Calculated properties

We ran rev-vdW-DF2 on the band of the O-H stretch of weakly hydrogen-bonded OH bonded to Hf (the lower in wavenumber of 2 such; one mode per cell) at the reacting site after the step O-H* + HfI4 → O-HfI3* + HI on hydroxylated monoclinic HfO2(-111), with 2.3 terminal OH and 2.3 bridging OH per nm² (1.3 nm² cell) (remark: such values missed their lab check in r2SCAN+rVV10; the product may have lower forms) and found that its harmonic normal-mode frequency is 3542 1/cm. We ran r²SCAN on the H-N pair (Hᵢ–N_Si) in diamond cubic Si (charge 0, C3v symmetry, local vibrational mode: the highest of 3, mainly a stretch of Si-H) and found that its mode frequency (harmonic) is 2262 1/cm, its harmonic frequency calculated in the 64-atom host supercell with one k-point is 2242 1/cm, its harmonic vibrational frequency of the deuterated defect (H → D) is 1624 1/cm and its harmonic frequency with one ²⁸Si atom 1.47 Å from the defect's H replaced by ³⁰Si is 2260 1/cm.